Ba₃CaF₈ [#139], V(F)[0] defect, 24-atom cell, from the pure elements | HSE (remark: doubtful: it includes the strain energy of another functional's geometry) | energy of formation 6.63 eV
RbCuO₂ [#63] | HISS | calculated energy gap 3.82 eV
Nb₂IrPd [#123] | r2SCAN+rVV10 | calculated energy gap 0.00 eV
RhZnSn [#216], Ni(Zn) defect, 1 in 8 | r²SCAN | DOS within ~0.4 eV of EF 0.502 states/eV per atom
InGa₃N₂As₂ [#160], P(N) defect (next to 3 Ga and 1 In), 1 in 8 | PET-MAD-S 1.6 (machine-learned potential) | substitution energy E_sub -1.14 eV
Mn₂CoZn [#99] | r²SCAN | DOS within ~0.4 eV of EF 0.685 states/eV per atom | spin polarisation in the vicinity of the Fermi level 27.74 % | largest on-site spin moment 2.985 Bohr magnetons
TiV₂Ge₂ [#127] | r²SCAN | DOS within ~0.4 eV of EF 0.512 states/eV per atom
BaPd₂Sb₂(100) slab [#129], 7.1 Å film | r²SCAN | mean nearest-neighbour distance 2.812 angstrom | distance between the top and bottom atomic planes of the slab 5.090 angstrom | shortest interatomic distance d_min 2.586 angstrom
thortveitite-type Sc₂Ge₂O₇ | r2SCAN+D3(BJ)-ATM (remark: doubtful: it includes the strain energy of another functional's geometry) | heat of formation -2.80 eV/atom
La6RuIr2Rh [R3], neutral Rh interstitial, 30-atom cell | r2SCAN+D3(BJ)-ATM | DOS within ~0.4 eV of EF 0.494 states/eV per atom
Cr₄N(110) slab [#43], 9.4 Å film | DFT-LDA | DOS within ~0.2 eV of EF 0.968 states/eV per atom
Ca2Pd4Ga3Sb [P-4m2], neutral Pd vacancy (site 2 of 3), 30-atom cell, from the pure elements | SG4 (remark: doubtful: it includes the strain energy of another functional's geometry) | energy of formation 1.37 eV
MgZnS₂ [#33], V(S)[0] defect (site 2 of 2), 32-atom cell | DSH | calculated widest DOS gap near the Fermi level EF 3.708 eV | calculated highest occupied to lowest unoccupied eigenvalue gap 3.708 eV
cubic Zr₂C | r2SCAN+SOC | atomic volume 17.5 Å³/atom
SnGe6Se3Te4 [Cm] | TM | calculated widest DOS gap near the Fermi level EF 0.235 eV | calculated highest occupied to lowest unoccupied eigenvalue gap 0.235 eV
TiMo₃S₂Te₆ [#156] | r2SCAN+rVV10 | DOS within ~0.4 eV of EF 0.259 states/eV per atom